Crystal; Case; Functional; off-center displacement of Cu [Å]
zinc-blende aluminum phosphide; Cu(Al) center, q = -2; DFT (r2SCAN); 0.00